Al7P5As2 in #8, neutral vacancy on the Al sublattice (site 1 of 7), periodic cell with 42 atoms; r2SCAN meta-GGA; calculated maximum gap around the Fermi energy 1.099 eV; calculated energy gap between occupied and unoccupied states 0.233 eV
Hf3C2Si in P63/mmc, Nb substituting for Hf (3-fold site), 1 in 18; MS0; D(E) averaged from about 0.4 eV below to about 0.4 eV above E_F 0.266 states/eV per atom
rock salt ScN, substitutional Ta on the Sc site, 1/16 substitution; GGA-PBEsol; D(E) averaged from about 0.4 eV below to about 0.4 eV above E_F 0.115 states/eV per atom
Tl5Te3 in #140, substitutional Se on the Te site (10-fold site), 1/12 substitution; LAK; D(E) averaged from about 0.4 eV below to about 0.4 eV above E_F 0.379 states/eV per atom
Sc3Ir2NiSn3 in #157, neutral vacancy on the Sn sublattice, periodic cell with 27 atoms; BEEF-vdW; D(E) averaged from about 0.4 eV below to about 0.4 eV above E_F 0.494 states/eV per atom
CaZnAs in #12; DFT-LDA; electron effective mass 0.34 m_0
CsRb4Br5 in #139, (110) surface plane, 13.9 Å slab; vdW-DF-C09; calculated E_g^dir 4.332 eV
TiTcCoSn in #216; GGA-PBEsol; D(E) averaged from about 0.2 eV below to about 0.2 eV above E_F 0.224 states/eV per atom; average v_F 1.966 10⁵ m/s